Computed values

Compound	Symmetry	System	Functional	net spin moment [Bohr magnetons per atom]
CoPtNi	Imm2	(010) surface, 8.9 Å film	GGA-PBE	1.0